Task: estimate the HSE06 ΔSCF on r2SCAN geometries result for an O atom (neighbours Zn at 1.90 Å (which has 4 O), Zn at 1.90 Å (4 O), Zn at 2.00 Å (4 O), Zn at 2.05 Å (4 O)) in a-InGaZnO (In:Ga:Zn = 5:1:6) (quenched sample no. 6, free of defects) (remark: not checked against measurements; a learned potential made the glass).
Answer: O 1s XPS binding energy shift vs. the mean over O atoms in the defect-free film 0.03 eV

Task: estimate the r2SCAN ΔSCF result for an O atom (neighbours Ga at 1.91 Å (which has 5 O), Ga at 1.97 Å (5 O), Ga at 1.97 Å (6 O); 2.43 Å from the defect) at interstitial H (charge -1; as H on metal; nearest metals Zn at 1.6 Å, Ga at 1.8 Å, Ga at 2.6 Å, Ga at 3.2 Å and In at 3.2 Å) in a-InGaZnO (In:Ga:Zn = 1:2:1) (remark: not checked against measurements; a learned potential made the glass; usually not the lowest form at this charge; includes a lasting rearrangement of the glass; without the cell's charged background, about 0.2 eV higher per unit of positive charge).
Answer: O 1s XPS binding energy shift vs. the mean over O atoms in the defect-free film -0.49 eV

Task: estimate the r2SCAN ΔSCF result for an O atom (of a hydroxyl; neighbours Zn at 1.99 Å (which has 4 O), In at 2.23 Å (6 O), In at 2.35 Å (5 O); H at 0.980 Å; 0.98 Å from the defect) at interstitial H (charge -1; as a hydroxyl; nearest metals Zn at 2.2 Å, Zn at 2.2 Å, Zn at 2.6 Å, In at 2.7 Å and In at 2.9 Å) in a-In-Zn-O (cation ratio In:Zn = 1:2) (remark: a learned potential made the glass; it may ionize in a larger cell; metals trap two of the electrons, and in HSE06 such forms are almost never as stable as charge +1; without the cell's charged background, about 0.2 eV higher per unit of positive charge).
Answer: O 1s XPS binding energy shift vs. the mean over O atoms in the defect-free film 1.51 eV

Q: What does PBEsol ΔSCF on r2SCAN+rVV10 geometries give for an O atom (in C5H7O2; bonded to C, and to 2 La of the surface) of reacted acetylacetone (enol) (split into C5H7O2 (on La) and H (on O)) on clean (0001) surface of hexagonal La₂O₃ (0.83 nm⁻² coverage) (remark: not checked against measurements; other products may be lower; a little less sure, as it converged slowly)?
A: The O 1s XPS chemical shift from O bound to C in gas-phase acetylacetone (Hacac) is -1.14 eV.

Q: What does r2SCAN ΔSCF give for an O atom (neighbours Ga at 1.82 Å (which has 4 O), Ga at 1.94 Å (4 O), Zn at 2.02 Å (5 O); 3.71 Å from the defect) at interstitial H (charge -1; as H on metal; nearest metals Zn at 1.6 Å, Ga at 1.8 Å, Ga at 2.9 Å, Zn at 3.1 Å and Zn at 3.2 Å) in a-Ga-Zn-O (cation ratio Ga:Zn = 2:1) (remark: not checked against measurements; a learned potential made the glass; usually not the lowest form at this charge; without the cell's charged background, about 0.2 eV higher per unit of positive charge)?
A: The O 1s XPS binding energy shift vs. the mean over O atoms in the defect-free film is -0.62 eV.

Task: estimate the PBEsol ΔSCF on r2SCAN geometries result for an Al–Li defect pair (Al_Si–Liᵢ) in α-quartz silicon(IV) oxide (space group No. 154) (charge 0, atom: O with 1 Si at 1.60 Å, 1 Al at 1.77 Å and 1 Li at 1.92 Å, 1.8 Å from the defect) (remark: such values missed their lab check).
Answer: EB(O 1s) − EB(O 1s, perfect crystal) -0.70 eV

Task: estimate the r2SCAN ΔSCF result for an Al–O defect pair (AlB–ON) in hexagonal boron nitride (at the measured lattice, charge +1, atom: O with 2 B at 1.45 Å and 1 Al at 1.79 Å, part of the defect) (remark: such values missed their lab check).
Answer: O 1s XPS chemical shift vs. O on the N site (q = +1) -1.03 eV, O 1s initial-state CLS vs. O_N (q = +1) -1.20 eV and final-state relaxation contribution to the O 1s BE shift (reference: O on the N sublattice at charge +1) 0.17 eV

Q: What does r2SCAN ΔSCF on r2SCAN+rVV10 geometries give for an O atom (bonded to C) of intact adsorbed CO on bare (101̄0) face of GaN (1.01 nm⁻² coverage) (remark: not checked against measurements)?
A: The chemical shift ΔEb of the oxygen 1s binding energy relative to oxygen bonded to carbon in CO vapour is -6.74 eV, the initial-state contribution to the oxygen 1s chemical shift from oxygen bonded to carbon in CO vapour is -2.70 eV and the O 1s BE shift due to final-state effects, referenced to O bound to C in CO vapor is -4.04 eV.